Computed values

With GGA-PBEsol, we obtain for InGaTe<sub>3</sub> in R32 (remark: doubtful) a DOS near E<sub>F</sub> (about ±0.2 eV) of 0.104 states/eV per atom.